First-principles data

Ag2CdSiTe4 in I-42m / HSE06+D3 / average volume per atom: 29.9 Å^3/atom
Ta4Ba3O12 in Im-3m, cubic / Boltzmann equation in the hybrid HSE06 (remark: without scattering by electrons; metallic, and in good metals electrons carry most of the heat; the lattice part leaves out scattering by electrons, so may be too high) / max/min LTC anisotropy at 300 K (DFT-HSE06 + BTE): 1.00 / LTC in the most thermally resistive direction at 300 K from the phonon Boltzmann equation at the HSE06 level: 11.91 W/(m K) / Tr(κph)/3 at 300 K at the HSE06 level: 11.91 W/(m K)
Nb3LaO9 in P2_1/m, monoclinic / HSE06 hybrid DFT / theoretical Eg^dir: 5.07 eV / ρ_calc: 4.86 g/cm3 / energy above the convex hull of competing phases: 78 meV/atom
Fe2CsAs2 in I4/mmm, tetragonal / r2SCAN meta-GGA / modulus of elasticity in shear: 25 GPa / elastic modulus: 60 GPa
NbFeCa2O6 in P2_1/c, monoclinic / r2SCAN meta-GGA / total magnetic moment per atom: 0.00 μB per atom
HoGeSi in Cmcm, orthorhombic / r2SCAN meta-GGA / average volume per atom: 20.4 Å^3/atom
Ga3RhCa3 in C2/m, monoclinic / r2SCAN meta-GGA / total magnetic moment per atom: 0.00 μB per atom
Sc3SiS2 in Immm, orthorhombic / r2SCAN meta-GGA / formation enthalpy: -1.71 eV/atom
TaMnO4 in P2/c, monoclinic, temperature: 300 / r2SCAN meta-GGA (remark: without scattering by spins) / lattice thermal conductivity along the most conductive direction at 300 K (BTE, r2SCAN): 10.57 W/(m K) / r2SCAN-BTE orientationally averaged lattice thermal conductivity at 300 K in the isotopically pure limit: 8.66 W/(m K) / a-axis lattice thermal conductivity at 300 K (r2SCAN, phonon BTE): 9.12 W/(m K) / phonon thermal conductivity along b at 300 K from r²SCAN Boltzmann transport calculations: 8.09 W/(m K) / κL,c(300 K) from DFT (r2SCAN) + phonon BTE: 8.53 W/(m K)
V3SrO7 in Pmmn, orthorhombic / r2SCAN meta-GGA / ρ_calc: 3.93 g/cm3 / energy above the convex hull of competing phases: 19 meV/atom / crystal binding energy relative to isolated atoms: 6.08 eV/atom
Zr2Ti2N3 in C2/m, (201) surface / r2SCAN meta-GGA / surface energy σ: 1.89 J/m²
Bi2InO4F in C2/m / r2SCAN meta-GGA / average electron effective mass: 0.53 mₑ
GaZnAgS3 in Cm, monoclinic / HSE06 hybrid DFT / theoretical Eg^dir: 2.03 eV
(021) IrMn2 surface in Cmcm, orthorhombic / r2SCAN meta-GGA / surface energy σ: 2.05 J/m²
(110) PbHg5 surface in Pmmn, orthorhombic / r2SCAN+rVV10 / surface energy σ: 0.51 J/m²
ordered Ba0.8Sr0.2O in I4/m, tetragonal / HSE06 hybrid DFT / average volume per atom: 20.4 Å^3/atom